Calculated properties

- elemental silicon (Si), substitutional Cu dopant, charge -2, spin 1/2, about Cs symmetry, nucleus: Si with 4 Si at 2.34 to 2.36 Å, 5.81 Å from the atom with the most spin: DD-PBE0 on HSE06 geometries net unpaired spin inside the atomic Voronoi polyhedron 0.014 electrons
- HI/CoSi2(110) with mixed Co/Si termination: optB88-vdW//rev-vdW-DF2 (remark: the same calculation in rev-vdW-DF2 missed its lab check; some starts fell apart, so it may be short-lived) ΔE_ads (negative for stable adsorption) -0.57 eV
- cristobalite-like germanium(IV) selenide [I-42d], H incorporated on the Se sublattice, optimal growth conditions for doping, H at -0.71 eV and Se at -0.42 eV on a chemical-potential scale where the pure elements are 0: r²SCAN+rVV10 with HSE06 band edges (remark: not checked against measurements) defect formation energy ΔHD,q (q = +1, EF = EV) 1.14 eV, defect formation energy ΔHD,q (q = 0, EF = EV) 1.89 eV, defect formation energy ΔHD,q (q = -1, EF = EV) 2.88 eV, midgap formation energy 1.69 eV
- CH3C(O)CHC(CH2)O* dissociation to CH3CCHC(CH2)O* + O* at the (321) surface of molybdenum: r²SCAN+rVV10//rev-vdW-DF2 (remark: the same calculation in rev-vdW-DF2 missed its lab check) forward barrier Ea,fwd, referenced to the adsorbed reactant 0.68 eV
- InGaZnO4 [P2/m], interstitial O, with its cations ordered, in its lowest form at each charge: HSE06 hybrid DFT (remark: not checked against measurements) (0/2-) transition level above the valence band 2.82 eV, dε(0/-2)/dP, referenced to the VBM -14 meV/GPa, pressure coefficient of EC − ε(0/-2) 37 meV/GPa
- CH2C(C)CH2* dissociation to CH2C(C)CH* + H* at the (0001) surface of ruthenium: harmonic transition-state theory on rev-vdW-DF2 (remark: this method missed its lab check on barriers) log10 of the forward rate constant in s⁻¹ at 200 °C 7.6, log10 of the forward rate constant in s⁻¹ at 300 °C 8.6, log10 of the forward rate constant in s⁻¹ at 400 °C 9.3, lg(k_rev/s⁻¹) at 300 °C, site-normalised, unit coverages 8.3
- the reaction CH3NH* → CH2NH* + H* on Co/Si-terminated CoSi(100): r²SCAN+rVV10//rev-vdW-DF2 (remark: not checked against measurements; the slab's lower magnetic state isn't used) ΔE of reaction with adsorbates at infinite separation 0.27 eV
- B–O bond cleavage in B(OH)2-OSi(OH)3 (a borosilicate glass cluster model) by H3PO4 in aqueous solution, 1 M etchant, 3 more waters treated explicitly, associative channel: DLPNO-CCSD(T)/CBS//B3LYP-D4 plus ωB97M-V/SMD solvation (remark: this method missed its lab check) free energy of activation ΔG_act (25 °C, max. rise from reactants or any prior minimum) 62.5 kJ/mol, log10(k_Eyring/s⁻¹) per bond at 25 °C with 1 mol/L etchant 1.8